First-principles data

Formula	Space group	System	Functional	Remark	Result
CuAu-I ordered In0.5Ga0.5As	P-4m2, tetragonal	Zn substituting for Ga paired with a vacancy on the As sublattice (Zn_Ga–V_As), alternating In and Ga (001) planes (real alloy largely random), charge state 0	r2SCAN	the vacancy's electrons may be shared out unevenly	As Bader charge averaged over 2 atoms located 4.4 Å from the center of the defect -0.69 e; In Bader charge averaged over 2 atoms located 5.0 Å from the center of the defect 0.70 e; Bader effective charge of an individual Ga atom at a distance of 5.0 Å from the defect center 0.68 e
zinc-blende GaAs	F-43m, cubic	Te substituting for As paired with a vacancy on the Ga sublattice (Te_As–V_Ga), charge -2, atom: As with 3 Ga at 2.42 Å, 2.2 Å from the defect	r2SCAN	-	As Bader charge q (ground state) -0.54 e; defect-induced change in the Bader charge on arsenic 0.13 e
clean InAs(110)	-	surface As atom (bonded to 3 In, and to Si of the adsorbate; 0.3 Å below the adsorbate-free surface's top heavy atom) beside the adsorbed product of the step SiMe3(NMe2) → SiMe3* + NMe2*, adsorbed at a surface density of 0.64 × 10¹⁴ per cm²	r2SCAN on r2SCAN+rVV10 geometries	the product may have lower forms	ground-state QTAIM charge of As -1.01 e; Bader charge on core-ionised As, counting the hole's positive charge -0.98 e
hydroxylated monoclinic HfO2(001), with 7.6 bridging OH per nm²	-	As atom (bonded to 3 H, and to Hf of the surface) of intact adsorbed AsH3, coverage 0.95 per nm²	r2SCAN on r2SCAN+rVV10 geometries	-	ground-state QTAIM charge of As 0.72 e; Bader charge on core-ionised As, counting the hole's positive charge 0.55 e; adsorbate's uptake of Bader electrons in response to core ionisation (overstates the charge transfer) 0.17